Computed values

gaseous LaCp2(SH), name: bis(cyclopentadienyl)(sulfanyl)lanthanum
functional: ωB97X-D3(BJ)
shortest centre–ligand La–C bond distance: 2.754 angstrom
longest La–C distance from the central atom to a ligand: 2.798 angstrom
r(La-S): 2.727 angstrom
angle at La between the Cp ring centers: 133 deg
minimum angle between the La–Cp and La–S axes: 108 deg
Cp-La-S angle (max.): 114 deg